formula & case & method & remark & result \\
\hline
reaction Si2H6* → 2 SiH3* on Si-terminated C54-TiSi2(111) & - & harmonic transition-state theory on rev-vdW-DF2 & this method missed its lab check on barriers; no saddle, as the path falls straight to the products & log10 of the forward rate constant in s⁻¹ at 200 °C 8.4; log10 of the forward rate constant in s⁻¹ at 300 °C 8.9; log10 of the forward rate constant in s⁻¹ at 400 °C 9.2; 300 °C reverse rate constant per site at unit coverages, log10(k/s⁻¹) 7.0; log10 γ at 300 °C, γ = reaction probability per gas-surface collision -2.2 \\
reaction ring-C6* → chain-C6* on Ru/Si-terminated CsCl-type RuSi(110) & chain-C6: a chain of bare carbon atoms, ring-C6: a ring of bare carbon atoms & harmonic transition-state theory on rev-vdW-DF2 & this method missed its lab check on barriers; the surface itself rearranges & log10 of the forward rate constant in s⁻¹ at 200 °C -2.5; log10 of the forward rate constant in s⁻¹ at 300 °C 0.3; log10 of the forward rate constant in s⁻¹ at 400 °C 2.3 \\
elementary step cyclo[C(C(C)(CH3))CHCHC(CH)CHCH]* + O* -> cyclo[C(C(C)(CH3))CHCHC(C)CHCH]* + OH* on the Ru(10-11) surface & - & harmonic transition-state theory on rev-vdW-DF2 & this method missed its lab check on barriers & common logarithm of the rate constant of the forward reaction in s⁻¹ per site, at 200 °C and unit coverages 0.8; common logarithm of the rate constant of the forward reaction in s⁻¹ per site, at 300 °C and unit coverages 2.9; common logarithm of the rate constant of the forward reaction in s⁻¹ per site, at 400 °C and unit coverages 4.4; 300 °C reverse rate constant per site at unit coverages, log10(k/s⁻¹) 5.3 \\
Al(CH3)BrCl(ads) → Al(CH3)Br(ads) + Cl(ads) on Al-terminated Al3Ta(110) & - & harmonic transition-state theory on rev-vdW-DF2 & this method missed its lab check on barriers; no saddle was found on the path & log10 of the forward rate constant in s⁻¹ at 200 °C 8.6; log10 of the forward rate constant in s⁻¹ at 300 °C 9.6; log10 of the forward rate constant in s⁻¹ at 400 °C 10.2; log10 γ at 300 °C, γ = reaction probability per gas-surface collision 0.0 \\
the reaction SiCl2OC(CH3)(CHC(CH3)(O))* → SiClOC(CH3)(CHC(CH3)(O))* + Cl* on Si-terminated MnP-type RhSi(011) (axes b < a < c) & - & harmonic transition-state theory on rev-vdW-DF2 & this method missed its lab check on barriers & log10 of the forward rate constant in s⁻¹ at 200 °C 10.8; log10 of the forward rate constant in s⁻¹ at 300 °C 11.2; log10 of the forward rate constant in s⁻¹ at 400 °C 11.4; 300 °C reverse rate constant per site at unit coverages, log10(k/s⁻¹) 5.5 \\
the reaction cyclo[C(CH2CH3)CH2CH2CHCH]* → EtCpH* + H* on Ir(111) & EtCpH: 1-ethylcyclopentadiene & harmonic transition-state theory on optB88-vdW//rev-vdW-DF2 & the same calculation in rev-vdW-DF2 missed its lab check on barriers & log10 of the forward rate constant in s⁻¹ at 200 °C 9.3; log10 of the forward rate constant in s⁻¹ at 300 °C 9.9; log10 of the forward rate constant in s⁻¹ at 400 °C 10.3; 300 °C reverse rate constant per site at unit coverages, log10(k/s⁻¹) 5.3 \\
SiI4(ads) → SiI3(ads) + I(ads) on Si-terminated CoSi2(111) & - & harmonic transition-state theory on r2SCAN+rVV10//rev-vdW-DF2 & the same calculation in rev-vdW-DF2 missed its lab check on barriers & log10 of the forward rate constant in s⁻¹ at 200 °C 10.4; log10 of the forward rate constant in s⁻¹ at 300 °C 10.8; log10 of the forward rate constant in s⁻¹ at 400 °C 11.1; 300 °C reverse rate constant per site at unit coverages, log10(k/s⁻¹) -5.0; log10 γ at 300 °C, γ = reaction probability per gas-surface collision -0.6 \\
decomposition of surface-bound CHOH to surface-bound HCO and hydrogen adatom on Cu(111) & - & harmonic transition-state theory on RPBE//rev-vdW-DF2 & - & log10 of the forward rate constant in s⁻¹ at 200 °C 7.7; log10 of the forward rate constant in s⁻¹ at 300 °C 8.6; log10 of the forward rate constant in s⁻¹ at 400 °C 9.3; 300 °C reverse rate constant per site at unit coverages, log10(k/s⁻¹) 6.4 \\